amorphous InGaZnO4, In atom (with a share of the trapped electrons; neighbours O at 2.13, 2.19, 2.20 and 2.51 Å; nearest metal Zn at 2.75 Å; 3.85 Å from the defect) at an O vacancy holding one H (charge -1; as H on metal; the missing O was bonded to 1 Ga and 2 Zn; nearest metals Ga at 1.7 Å, Zn at 1.9 Å, Zn at 2.1 Å, Ga at 3.2 Å and Ga at 3.6 Å)
functional: LAK ΔSCF on r²SCAN geometries
remark: not checked against measurements; a learned potential made the glass; it may ionize in a larger cell; metals trap two of the electrons, and in HSE06 such forms are almost never as stable as charge +1; without the cell's charged background, about 0.2 eV higher per unit of positive charge
core-level In 3d binding-energy shift (relative to its element's mean in the defect-free film): -0.82 eV

amorphous form of In2O3, In atom (with a share of the trapped electrons; neighbours O at 2.12, 2.12, 2.14 and 2.20 Å; nearest metal In at 3.04 Å; 2.75 Å from the defect) at interstitial H (charge -1; as a hydroxyl; nearest metals In at 2.6 Å, In at 2.7 Å, In at 2.8 Å, In at 2.9 Å and In at 2.9 Å)
functional: HSE06 ΔSCF on r²SCAN geometries
remark: not checked against measurements; a learned potential made the glass; it may ionize in a larger cell; metals trap two of the electrons, and in HSE06 such forms are almost never as stable as charge +1; includes a lasting rearrangement of the glass; without the cell's charged background, about 0.2 eV higher per unit of positive charge
core-level In 3d binding-energy shift (relative to its element's mean in the defect-free film): -0.43 eV